Computed values

With r2SCAN+rVV10, we obtain for tricarbonyl(trimethylenemethane)ruthenium adsorbed on a full inhibitor layer of pentanenitrile (bound by BuCN → C5H8N* + ½ H2; 2.8 per nm²) on clean TiN(100) (1.78 nm² cell) (remark: its electronic state is in doubt) a minimum interatomic distance between O of the adsorbed molecule and Ti of the substrate surface of 2.32 Å, a z-position of the precursor Ru relative to the top heavy atom of the undisturbed layer of 0.1 Å and a Bader net charge of the adsorbate of -0.04 e.